First-principles data

According to CCSD(T)//ωB97X-D3(BJ), H atom loss from gaseous Ge(O)H2 to form Ge(O)H (remark: not checked against measurements) has a dissociation energy at 0 K of 2.98 eV.

According to rev-vdW-DF2, an atomic Br adlayer on Si-terminated HfSi(210) (b < c < a) (A = 1.07 nm²) has an electron work function at a surface coverage of 0.9 nm⁻² of 4.91 eV, a q_Bader per adsorbate (average, 0.9 nm⁻²) of -0.58 e, an electron work function at a surface coverage of 1.9 nm⁻² of 5.25 eV, a q_Bader per adsorbate (average, 1.9 nm⁻²) of -0.55 e, an electron work function at a surface coverage of 2.8 nm⁻² of 5.56 eV and a q_Bader per adsorbate (average, 2.8 nm⁻²) of -0.54 e.

At the HISS level, Al on Hf's site next to interstitial H in monoclinic HfO2 [P21/c] (net spin 1 μB at charge -1 and 0 μB at charge -2, in a metastable form at charge -1) (remark: one charge is never the lowest (negative U); it has rearranged away from the named sites; one vibration describes it poorly; such values missed their lab check) shows a Huang–Rhys S of the final charge state -1 after a vertical transition at the geometry of charge state -2 of 54, a ħω_eff, charge state q = -1, along the -1/-2 configuration coordinate of 31 meV, a Huang–Rhys S of the final charge state -2 after a vertical transition at the geometry of charge state -1 of 47, a ħω_eff, charge state q = -2, along the -1/-2 configuration coordinate of 42 meV and an emission linewidth at 0 K for electron capture by the -1 charge state of 0.60 eV.

At the a mean-field microkinetic model on optB88-vdW//rev-vdW-DF2 (worse than guessing on published processes) level, thermal ALD of CuAl2 on Al-terminated θ-CuAl2(001) from Cu(hfac)2, then AlH3(N(CH3)3) (doses: 10 Pa for 2 s then 100 Pa for 10 s, with 5 s purges, hfac: hexafluoroacetylacetonate) (remark: this model missed its lab check; the precursor already loosens a ligand as it lands; the model has no sink for the precursor's carbon, so any that stays limits growth; saturation is unsure, as dense layers rebuild the surface; the cycles deposit an excess of the co-reactant's metal, off the film's composition, with solid Al2O3 favoured; the co-reactant alone keeps depositing its own metal) shows a net GPC (Al, 400 °C) of 4.8e+06 atoms/nm² and a net GPC (Cu, 400 °C) of 0.33 atoms/nm².

At the transition-state theory on rev-vdW-DF2//r2SCAN+rVV10 level, the reaction Si-H* + MoO2Cl2 → Si-Cl* + MoHO2Cl on Si(110), with one H on each top Si atom (1.25 nm² cell, gas at 10 Pa) (remark: this method missed its lab check on sticking probabilities; with estimated vibrations) shows a log₁₀ of the net reaction rate per surface site (s⁻¹) at 150 °C, side reactions ignored of -12.6, a log₁₀ of the net reaction rate per surface site (s⁻¹) at 250 °C, side reactions ignored of -10.3, a log₁₀ of the net reaction rate per surface site (s⁻¹) at 350 °C, side reactions ignored of -8.7 and a log₁₀ of the net reaction rate per surface site (s⁻¹) at 450 °C, side reactions ignored of -7.5.

According to PBEsol ΔSCF on r2SCAN geometries, an O vacancy (VO) in bixbyite indium oxide (charge +2, atom: O with 4 In at 2.13 to 2.33 Å, 2.6 Å from the defect) (remark: such values missed their lab check) has an O 1s core-level shift relative to the perfect crystal of 1.07 eV.

According to r2SCAN+rVV10, the reaction AlI* + F* + SiI4(g) → AlI2* + SiFI3(g) at a top Al atom (originally bonded to 3 F and 3 O) on fluorinated α-Al2O3(0001) with 10.2×10¹⁴ F/cm² (rebuilt surface, 1.37 nm² simulation cell) (remark: not checked against measurements; a state may be metastable; the starting site has a lower form; the surface has many rebuilt forms, and lower ones may exist) has a ligand-uptake reaction energy of -0.17 eV.

According to rev-vdW-DF2//r2SCAN+rVV10, the reaction 1/2 Cl2(g) → Cl(surface) on initially bare Cu(111), after adsorbing 9.1 Cl per nm² (0.66 nm² cell) (remark: r2SCAN+rVV10 missed its lab check) has a mean energy change of the reaction on going from zero to this coverage of -1.59 eV and an average reaction energy from 6.1 per nm² to this coverage of -0.84 eV.

At the DD-r2SCAN level, a C dopant on an O site (CO) in alpha-quartz silica (total magnetization (μB): 1 for q = -1, 0 for q = -2) shows a generalized coordinate change ΔQ, charge states -1/-2 of 8.88 amu^½ Å and a maximum ionic displacement between the -1 and -2 charge states of 1.34 Å.

At the rev-vdW-DF2 level, RuO(C6H6)(ads) → RuO(ads) + C6H6(ads) on Ru(0001) shows a d(Ru–C) at the transition state for the bond being cleaved of 3.18 Å, a TS imaginary mode frequency with a frozen slab (absolute value) of 85 cm-1, a q_Bader(ads) at the TS of -0.82 e and an E_ZPE(TS) − E_ZPE(IS) of -0.01 eV.

According to r2SCAN+rVV10, orthorhombic antipolar Hf0.5Zr0.5O2 (space group No. 61, Pbca) containing cobalt on 9.38% of its cation sites and charge-balancing oxygen vacancies on 4.69% of its O sites (zero pressure, one Zr15Hf14Co3O61 SQS) (remark: not checked against measurements) has a minimum pseudocubic lattice parameter of 5.026 Å, an intermediate-length cell edge in the pseudocubic setting of 5.101 Å and a largest of the three pseudocubic cell lengths of 5.186 Å.

At the PBEsol + a wind-force scattering model level, the jump of one host Al atom into a neighboring Al vacancy in ZrAl [Cmcm] (3.37 Å jump with fractional vector 1, 0, 0) (remark: the same calculation in r2SCAN missed its lab check; not relaxed in its magnetic state; the calculated sign isn't robust; its sign is often wrong in transition metals) shows a wind effective charge–resistivity product K for current along the hop direction (negative if the atom is pushed with the electrons) of 8 μΩ cm.

According to HSE06 on r2SCAN geometries, a Ga atom (bonded to 4 O at 1.79 to 1.86 Å) in amorphous 1:4:1 indium-gallium-zinc oxide (defect-free, melt-quenched sample 2) (remark: such values missed their lab check; a learned potential made the glass; the sign means little, as η is near 1) has a gallium-71 quadrupolar coupling C_Q of -18.4 MHz.

According to a collision-limit estimate on r2SCAN-D4//PBE0-D3(BJ), the gas-phase reaction Ge(dmamp)2 → Ge(dmamp) + dmamp (dmamp: 1-dimethylamino-2-methyl-2-propoxo) (remark: not checked against measurements) has a log10(k∞,max/s⁻¹) at 200 °C of -17.8, a log10(k∞,max/s⁻¹) at 300 °C of -10.9 and a log10(k∞,max/s⁻¹) at 400 °C of -6.1.

According to DFT (r2SCAN), an added hydrogen atom in amorphous Ti60Ni40 (in one cell, at the highest saddle of the easiest endless path, with nearby atoms Ni 1.62, Ti 1.91, Ti 1.95, Ti 2.05 Å away, without zero-point energy) (remark: this method missed its lab check on diffusion barriers; for H in metallic glasses such barriers are mostly above the measured ones; a learned potential made the glass) has an E_a for permeation from H2(g) per atom of -0.23 eV and an activation energy of the diffusion coefficient of 0.60 eV.

At the PBEsol + Boltzmann transport level, Al-terminated CsCl-type RuAl(100) roughened by 0.5 monolayer of its own atoms on random lattice sites (arithmetic mean, n = 2 samples, simulation cell 142 Å² in area) (remark: the same calculation in r2SCAN missed its lab check on pure metals; a wider cell would probably scatter more) shows a 1 − p, with p the Fuchs specularity parameter (0 for specular reflection) of 0.462 and a (ρ_film − ρ_0)·t/2 for a thick film with two identical surfaces of 3.91 μΩ cm nm.